First-principles data

Q: What does r2SCAN+rVV10 give for the etch step (*Si)SiF3 + F2(g) → *SiF + SiF4(g) (F2 breaking the last Si-Si back bond; once the site has reacted with 2 F2) on mono-F-terminated Si(111), one F per top-layer Si (1.15 nm² supercell) (remark: an adsorbed atom starts beneath the surface; other bonds change too; the product probably lies well above its usual form)?
A: The difference in zero-point vibrational energy between the separated products and the separated reactants is 0.06 eV.

Task: estimate the r2SCAN+rVV10 result for the reaction Si-N + HF → Si-F + H-N of one molecule with one Si-N bond in amorphous Si3N4 (at one 1.75 Å bond picked as typical, with the attacked Si bonded to 4 N, and the leaving N to 3 Si at angles of 113° and 123° to the bond) (remark: a learned potential made the glass; other bonds change too; the molecule splits at another bond first; the attacked bond doesn't fully break).
Answer: zero-point vibrational energy correction to the reaction energy (isolated molecule and bare glass as reactants) 0.13 eV

Q: What does r2SCAN+rVV10 give for the etch step *WBr + *Br → WBr2(g) (the W is an adatom, and takes Br from the terrace) on W(110) with a terrace Br density of 0.9 per nm² (1.13 nm² supercell) (remark: the initial surface has a lower form; the open-shell product is less sure)?
A: The ΔZPE of reaction with the products at infinite separation is -0.04 eV.

Q: What does r2SCAN+rVV10 give for the ligand transfer F* + Hacac → acac* + HF, which hands acac to a top Al atom (originally bonded to 6 F) on six-coordinate site of α-AlF$_{3}$(01$\bar{1}$2) (1.92 nm² supercell) (remark: the product has a lower form)?
A: The difference in zero-point vibrational energy between the separated products and the separated reactants is -0.09 eV.

Q: What does r2SCAN+rVV10 give for the reaction Si-O + HBr → Si-Br + H-O of one molecule with one Si-O bond in amorphous phase of Si$_{2}$N$_{2}$O (one bond chosen for a low TS, 1.62 Å long, coordination 2 O + 2 N at the attacked Si and 2 Si at the leaving O, angle at that O 120°) (remark: a learned potential made the glass; the attacked bond doesn't fully break)?
A: The zero-point vibrational energy correction to the reaction energy (isolated molecule and bare glass as reactants) is 0.13 eV.

Q: What does r2SCAN+rVV10 give for the etch step *Ru + *Cl → RuCl(g) (the Ru is an adatom, and takes Cl from the terrace) on Ru(0001) with a terrace Cl density of 1.0 per nm² (1.01 nm² supercell) (remark: the open-shell product is less sure)?
A: The ΔZPE of reaction with the products at infinite separation is -0.05 eV.

Task: estimate the r2SCAN+rVV10 result for the reaction Cl* + H* → HCl(g) (recombinative desorption) at neighbouring atoms of two dimers in one row (Si-Cl and Si-H) on otherwise clean Si$_{0.5}$Ge$_{0.5}$(001)-2×1 with its in-plane lattice constant fixed to that of Si (strain −2.0%) (2.36 nm² supercell) (remark: one random arrangement of the alloy).
Answer: ΔZPE of reaction (to separated products) -0.08 eV

Q: What does r2SCAN+rVV10 give for the etch step *ReCl4 + *Cl → ReCl5(g) (the Re is an adatom, and takes Cl from the terrace) on Re(0001) with a terrace Cl density of 1.0 per nm² (1.05 nm² supercell) (remark: the open-shell product is less sure)?
A: The ΔZPE of reaction with the products at infinite separation is -0.01 eV.

Task: estimate the r2SCAN+rVV10 result for the reaction Si-O + HF → Si-F + H-O of one molecule with one Si-O bond in amorphous phase of Zn$_{2}$SiO$_{4}$ (one representative site: d(Si–O) = 1.61 Å, attacked Si neighbors 4 O, leaving O neighbors 1 Si + 2 Zn, ∠Si–O–X = 130°, 139° from this bond) (remark: a learned potential made the glass; other bonds change too; the molecule splits at another bond first; the attacked bond doesn't fully break).
Answer: zero-point vibrational energy correction to the reaction energy (isolated molecule and bare glass as reactants) 0.05 eV

Task: estimate the r2SCAN+rVV10 result for the etch step *IrCl3 + *Cl → IrCl4(g) (the Ir is an adatom, and takes Cl from the terrace) on Ir(111) with 1.0 Cl per nm² on its terrace (1.02 nm² cell) (remark: the open-shell product is less sure).
Answer: ΔZPE of reaction with the products at infinite separation -0.02 eV

Task: estimate the r2SCAN+rVV10 result for the reaction Ga(CH3)3(g) + H* → Ga(CH3)2* + CH4(g) (exchange with a surface group; the molecule's C atom bonds to the surface group's H atom, and the rest of the molecule stays on the surface) at a surface Al atom on H-terminated AlN(0001) (3/4 ML H, 1.00 nm² supercell) (remark: other bonds change too; the product isn't quite the equation's).
Answer: zero-point vibrational contribution to the energy of reaction, from isolated reactants to isolated products 0.08 eV

Task: estimate the r2SCAN+rVV10 result for the reaction O-H* + O-HfBr3* → (O)2HfBr2* + HBr (later ligand exchange; following O-H* + HfBr4 → O-HfBr3* + HBr; the grafted Hf is bonded to two O and one OH of the surface) on hydroxylated monoclinic HfO$_{2}$($\bar{1}$11) with 2.3 terminal and 2.3 bridging OH/nm² (1.31 nm² supercell) (remark: other bonds change too).
Answer: ΔZPE of reaction (to separated products) -0.12 eV

Task: estimate the r2SCAN+rVV10 result for the reaction BH3(g) → BH2* + H* (dissociative adsorption; BH2 goes to the As atom and H to the Si atom) at the two atoms of one dimer (bare Si and bare As) on clean (001) surface of silicon with 2×1 periodicity (2.36 nm² supercell) (remark: other bonds change too).
Answer: zero-point vibrational contribution to the energy of reaction, with the separated reactants as the zero of energy and the product as the final state 0.07 eV

Q: What does r2SCAN+rVV10 give for the etch step (*O)3Si(CH3) + HF(g) + HF(g) → (*O)2SiF(CH3) + *OH + HF(g) (HF breaking the Si-O back bond, with a second HF as the proton's relay) on a-SiO$_{2}$ with Si-CH$_{3}$ species at an areal density of 4.1 nm⁻² (at the Si atom initially coordinated to three O at 1.62, 1.64 and 1.67 Å and one C at 1.85 Å, breaking the 1.62 Å bond, 1.45 nm² supercell) (remark: may include the release of crowding strain; one patch of a glass that a learned potential made; one site of one small amorphous model)?
A: The vibrational zero-point energy of the separated products relative to that of the separated reactants is 0.07 eV.

Q: What does r2SCAN+rVV10 give for the etch step *NbOCl + *Cl → NbOCl2(g) (the Nb is an adatom, and takes Cl from the terrace) on Nb(110) with a terrace Cl density of 3.3 per nm² (1.23 nm² supercell) (remark: the open-shell product is less sure)?
A: The ΔZPE of reaction with the products at infinite separation is -0.04 eV.

Task: estimate the r2SCAN+rVV10 result for the etch step *MoBr3 + *Br → MoBr4(g) (the Mo is an adatom, and takes Br from the terrace) on Mo(110) with a terrace Br density of 3.6 per nm² (1.12 nm² supercell) (remark: the initial surface has a lower form; the open-shell product is less sure).
Answer: ΔZPE of reaction with the products at infinite separation -0.03 eV